First-principles data

We ran r2SCAN ΔSCF on r2SCAN+rVV10 geometries on an O atom (in CHO2; bonded to C; accepting 2 H bonds from O) of reacted HCOOH (split into CHO2 (on Hf) and H (on O)) on hydroxylated monoclinic HfO2(001), with 7.6 bridging OH per nm² (coverage 0.95 per nm²) (remark: not checked against measurements; other products may be lower) and found that its core-level O 1s binding-energy shift (relative to O bonded to C in gaseous HCOOH) is -1.91 eV, its initial-state part of the O 1s shift (relative to O bonded to C in gaseous HCOOH) is -0.08 eV and its final-state (screening) part of the O 1s shift (relative to O bonded to C in gaseous HCOOH) is -1.83 eV. We ran r2SCAN ΔSCF on an O atom (neighbours Ga at 1.84 Å (which has 4 O), Ga at 1.90 Å (5 O), In at 2.13 Å (5 O)) in In-Ga-O in the amorphous phase (In:Ga at. ratio 1:5) (defect-free, melt-quenched sample 5) (remark: not checked against measurements; a learned potential made the glass) and found that its core-level O 1s binding-energy shift (relative to its element's mean in the defect-free film) is 0.16 eV. When an O atom (neighbours Zn at 1.89 Å (which has 4 O), Zn at 1.97 Å (4 O), Zn at 1.98 Å (4 O), Zn at 2.05 Å (4 O)) in In-Zn-O in the amorphous phase (In:Zn at. ratio 1:5) (defect-free, melt-quenched sample 5) is calculated with r2SCAN ΔSCF (remark: not checked against measurements; a learned potential made the glass), the core-level O 1s binding-energy shift (relative to its element's mean in the defect-free film) is 0.14 eV. We ran LAK ΔSCF on r2SCAN geometries on an O atom (neighbours Ga at 1.90 Å (which has 5 O), In at 2.12 Å (5 O), In at 2.14 Å (5 O); 2.47 Å from the defect) at interstitial H (charge -1; as H on metal; nearest metals Ga at 1.6 Å, In at 2.1 Å, Ga at 2.8 Å, Ga at 2.8 Å and Ga at 2.8 Å) in amorphous In-Ga oxide (In:Ga = 1:2) (remark: not checked against measurements; a learned potential made the glass; usually not the lowest form at this charge; without the cell's charged background, about 0.2 eV higher per unit of positive charge) and found that its core-level O 1s binding-energy shift (relative to its element's mean in the defect-free film) is -0.75 eV. When an O atom (of a hydroxyl; neighbours In at 2.18 Å (which has 5 O), In at 2.18 Å (6 O); H at 0.968 Å; 0.97 Å from the defect) at interstitial H (charge -1; as a hydroxyl; nearest metals In at 2.5 Å, In at 2.6 Å, In at 2.7 Å, Ga at 2.8 Å and Ga at 3.1 Å) in In-Ga-O in the amorphous phase (In:Ga at. ratio 2:1) is calculated with HSE06 ΔSCF on r2SCAN geometries (remark: a learned potential made the glass; metals trap two of the electrons, and in HSE06 such forms are almost never as stable as charge +1; includes a lasting rearrangement of the glass; without the cell's charged background, about 0.2 eV higher per unit of positive charge), the core-level O 1s binding-energy shift (relative to its element's mean in the defect-free film) is 1.43 eV. When an O atom (neighbours Ga at 1.87 Å (which has 5 O), In at 2.09 Å (5 O), In at 2.12 Å (5 O); 2.28 Å from the defect) at an O vacancy (charge +2; the missing O was bonded to 2 In and 2 Ga; nearest metals Ga at 2.0 Å, Ga at 2.1 Å, In at 2.4 Å, In at 2.5 Å and Ga at 3.2 Å) in amorphous In-Ga oxide (In:Ga = 1:1) is calculated with LAK ΔSCF on r2SCAN geometries (remark: not checked against measurements; a learned potential made the glass; without the cell's charged background, about 0.2 eV higher per unit of positive charge), the core-level O 1s binding-energy shift (relative to its element's mean in the defect-free film) is -0.15 eV. We ran LAK ΔSCF on r2SCAN geometries on an O atom (neighbours Ga at 1.93 Å (which has 4 O), Zn at 1.99 Å (3 O), Zn at 2.01 Å (4 O), Zn at 2.03 Å (4 O); 2.59 Å from the defect) at an O vacancy holding one H (charge -1; as H on metal; the missing O was bonded to 2 In and 2 Zn; nearest metals Zn at 1.9 Å, In at 2.1 Å, Zn at 2.7 Å, In at 3.0 Å and Ga at 3.2 Å) in amorphous indium gallium zinc oxide with an atomic ratio of In:Ga:Zn = 1:1:2 (remark: not checked against measurements; a learned potential made the glass; metals trap two of the electrons, and in HSE06 such forms are almost never as stable as charge +1; without the cell's charged background, about 0.2 eV higher per unit of positive charge) and found that its core-level O 1s binding-energy shift (relative to its element's mean in the defect-free film) is 0.90 eV. When an O atom (bonded to 2 Hf at 2.10 to 2.29 Å and 3 Ti at 2.14 to 2.40 Å; 3.3 Å from the defect's centre; 1.5 Å outside the electrode's outer plane that the polarization points towards) at F on O's site (3.8 Å into the orthorhombic Hf0.5Zr0.5O2 from the electrode's outer plane that the polarization points towards) in a stack of TiN(111)/Hf0.5Zr0.5O2 (orthorhombic)/TiN(111) + 5.6 O/nm² is calculated with PBEsol ΔSCF on r2SCAN geometries (remark: atoms' shifts narrowly missed their lab check; one small model of the interface; the oxide has a head-to-head domain wall), the core-level O 1s binding-energy shift (relative to the same atom without the defect) is 0.07 eV, the initial-state part of the O 1s shift (relative to the same atom without the defect) is 0.11 eV and the final-state (screening) part of the O 1s shift (relative to the same atom without the defect) is -0.04 eV. We ran r2SCAN ΔSCF on an O atom (neighbours Zn at 1.93 Å (which has 4 O), Ga at 1.95 Å (4 O), Zn at 2.07 Å (4 O), Zn at 2.16 Å (4 O)) in Ga-Zn-O in the amorphous phase (Ga:Zn at. ratio 1:1) (defect-free, melt-quenched sample 8) (remark: not checked against measurements; a learned potential made the glass) and found that its core-level O 1s binding-energy shift (relative to its element's mean in the defect-free film) is 0.14 eV. We ran HSE06 ΔSCF on r2SCAN geometries on a Li_Be-V_O pair in wurtzite BeO (charge -1, atom: O with 3 Be at 1.58 Å and 1 Li at 1.83 Å, 1.8 Å from the defect) (remark: such values missed their lab check) and found that its core-level O 1s binding-energy shift (relative to the perfect crystal) is -1.54 eV. When Hf on La's site in hexagonal La2O3 (P-3m1) (charge +1, on the O site with 4 La at 2.37 to 2.45 Å, atom: O with 4 La at 2.30 to 2.57 Å and 3 O at 2.85 to 2.87 Å, part of the defect) is calculated with r2SCAN ΔSCF (remark: such values missed their lab check), the core-level O 1s binding-energy shift (relative to the mean over O's sites in the perfect crystal) is -0.03 eV, the initial-state part of the O 1s shift (relative to the mean over O's sites in the perfect crystal) is -0.19 eV and the final-state (screening) part of the O 1s shift (relative to the mean over O's sites in the perfect crystal) is 0.16 eV. When a hydroxyl's O at interstitial H (charge +1) in In-Zn-O in the amorphous phase (In:Zn at. ratio 1:3) is calculated with LAK ΔSCF on r2SCAN geometries (remark: a learned potential made the glass; without the cell's charged background, about 0.2 eV higher per unit of positive charge; some sites include a lasting rearrangement of the glass), the core-level O 1s binding-energy shift (relative to its element's mean in the defect-free film, mean over 31 sites) is 1.60 eV, the core-level O 1s binding-energy shift (relative to its element's mean in the defect-free film, lowest of 31 sites) is 0.91 eV, the core-level O 1s binding-energy shift (relative to its element's mean in the defect-free film, highest of 31 sites) is 2.73 eV, the core-level O 1s binding-energy shift (relative to its element's mean in the defect-free film, mean over the 6 sites where it's bonded to 2 In and 1 Zn) is 1.55 eV, the core-level O 1s binding-energy shift (relative to its element's mean in the defect-free film, mean over the 4 sites where it's bonded to 1 In and 1 Zn) is 1.02 eV and the core-level O 1s binding-energy shift (relative to its element's mean in the defect-free film, mean over the 8 sites where it's bonded to 1 In and 2 Zn) is 1.88 eV. We ran r2SCAN ΔSCF on an O atom (neighbours Ga at 2.02 Å (which has 5 O), In at 2.19 Å (5 O), In at 2.30 Å (6 O), In at 2.37 Å (6 O)) in In-Ga-O in the amorphous phase (In:Ga at. ratio 3:1) (defect-free, melt-quenched sample 6) (remark: not checked against measurements; a learned potential made the glass) and found that its core-level O 1s binding-energy shift (relative to its element's mean in the defect-free film) is 0.19 eV. We ran PBEsol ΔSCF on HSE06+D3(BJ) geometries on an O atom (bonded to 2 Hf at 1.92 to 1.96 Å with an angle of 137°; 4.7 Å from the defect's centre; 6.5 Å into the amorphous HfO2 from the other interface) at an O vacancy (charge 0; 5.1 Å into the amorphous HfO2 from the interface) in a stack of amorphous HfO2 on single-layer MoS2 (remark: atoms' shifts narrowly missed their lab check; one small model of the interface) and found that its core-level O 1s binding-energy shift (relative to the mean line inside the amorphous HfO2 without the defect) is -0.50 eV, its initial-state part of the O 1s shift (relative to the mean line inside the amorphous HfO2 without the defect) is -0.43 eV and its final-state (screening) part of the O 1s shift (relative to the mean line inside the amorphous HfO2 without the defect) is -0.07 eV. We ran PBEsol ΔSCF on HSE06 geometries on an O atom (bonded to 3 Al at 1.75 to 1.82 Å; 3.4 Å from the defect's centre; 2.1 Å into the amorphous Al2O3 from the interface) at interstitial H (charge +1; 0.3 Å into the amorphous Al2O3 from the interface) in a stack of Al2O3 on arsenic-terminated (001) In0.5Ga0.5As (remark: atoms' shifts narrowly missed their lab check; one small model of the interface; the alloy is an ordered stand-in; includes a wider rearrangement of the stack) and found that its core-level O 1s binding-energy shift (relative to the mean line inside the amorphous Al2O3 without the defect) is 0.23 eV, its initial-state part of the O 1s shift (relative to the mean line inside the amorphous Al2O3 without the defect) is 0.52 eV and its final-state (screening) part of the O 1s shift (relative to the mean line inside the amorphous Al2O3 without the defect) is -0.29 eV. When an O atom (in a molecule with no bond to the surface; bonded to C and Si; one of 4 alike) of intact adsorbed Si(OEt)4 on hydroxyl-covered (0001) face of alpha-Al2O3 bearing 15.3 bridged OH groups per square nanometre (θ = 0.73 nm⁻²) is calculated with HSE06 ΔSCF on r2SCAN+rVV10 geometries (remark: not checked against measurements), the core-level O 1s binding-energy shift (relative to O bonded to C and Si in gaseous Si(OEt)4) is -0.54 eV.